Computed values

| compound | space group | case | functional | near-Fermi-level density of states (DOS, window half-width ≈ 0.4 eV) [states/eV per atom] | spin polarisation near the Fermi level [%] | M_tot per cell [μB] | maximum atom-resolved spin moment [μB] |
|---|---|---|---|---|---|---|---|
| RuCo4Ni3 | Pmmm | neutral Co vacancy (next to 4 Co, 6 Ni and 2 Ru), 32-atom cell | r2SCAN meta-GGA | 0.902 | -54.29 | 43.7 | 2.104 |